Computed values

Within HSE06+D3(BJ), Te-site Bi in Hf$_3$S$_3$Se$_2$Te [#156] (1 in every 4 substituted) is found to have a density of states within about 0.4 eV of the Fermi energy of 0.159 states/eV per atom.

A neutral Ir antisite on the Ta site in Ga$_2$Ir$_2$Ta$_2$Zr [#166] (28-atom supercell) was studied in HSE06 hybrid DFT, where its density of states within about 0.4 eV of the Fermi energy equals 0.302 states/eV per atom.